amorphous Ga-Zn oxide (Ga:Zn = 1:1), O atom (bonded to 2 Ga and 1 Zn; 3.23 Å from the defect) at an O vacancy holding one H (charge -1; as H on metal; the missing O was bonded to 2 Ga and 1 Zn; nearest metals Ga at 1.9 Å, Zn at 2.1 Å, Ga at 2.6 Å, Zn at 3.0 Å and Zn at 3.1 Å) by DFT-r2SCAN (remark: not checked against measurements; a learned potential made the glass; metals trap two of the electrons; without the cell's charged background, about 0.2 eV higher per unit of positive charge; with the core hole its sign may differ) → initial-state ΔBE(O 1s) vs. the O mean in the defect-free film 0.12 eV, initial-state O 1s core-level binding energy shift relative to the same atom in the defect-free structure -0.09 eV
amorphous multicomponent oxide with In, Ga and Zn cations in a mole ratio of 2:3:1, O atom (bonded to 2 Ga and 1 Zn; 1.89 Å from the defect) at interstitial H (charge +1; as a hydroxyl; nearest metals Ga at 2.4 Å, In at 2.5 Å, Ga at 2.5 Å, Ga at 2.8 Å and Ga at 3.0 Å) by DFT-r2SCAN (remark: not checked against measurements; a learned potential made the glass; includes a lasting rearrangement of the glass; without the cell's charged background, about 0.2 eV higher per unit of positive charge; with the core hole its sign may differ) → initial-state ΔBE(O 1s) vs. the O mean in the defect-free film 0.08 eV, initial-state O 1s core-level binding energy shift relative to the same atom in the defect-free structure 0.26 eV
amorphous multicomponent oxide with In, Ga and Zn cations in a mole ratio of 5:1:6, O atom (bonded to 1 In and 3 Zn; 3.11 Å from the defect) at interstitial H (charge -1; as H on metal; nearest metals Zn at 1.6 Å, Zn at 1.7 Å, In at 3.1 Å, In at 3.4 Å and Zn at 3.4 Å) by DFT-r2SCAN (remark: not checked against measurements; a learned potential made the glass; usually not the lowest form at this charge; includes a lasting rearrangement of the glass; without the cell's charged background, about 0.2 eV higher per unit of positive charge; with the core hole its sign may differ) → initial-state ΔBE(O 1s) vs. the O mean in the defect-free film 0.55 eV, initial-state O 1s core-level binding energy shift relative to the same atom in the defect-free structure 0.35 eV
Ga-Zn-O in the amorphous phase (Ga:Zn at. ratio 1:2), O atom (bonded to 1 Ga and 3 Zn; 3.59 Å from the defect) at interstitial H (charge -1; as H on metal; nearest metals Ga at 1.5 Å, Ga at 2.6 Å, Zn at 2.9 Å, Zn at 3.0 Å and Ga at 3.1 Å) by DFT-r2SCAN (remark: not checked against measurements; a learned potential made the glass; usually not the lowest form at this charge; includes a lasting rearrangement of the glass; without the cell's charged background, about 0.2 eV higher per unit of positive charge; with the core hole its sign may differ) → initial-state ΔBE(O 1s) vs. the O mean in the defect-free film 0.38 eV, initial-state O 1s core-level binding energy shift relative to the same atom in the defect-free structure -0.02 eV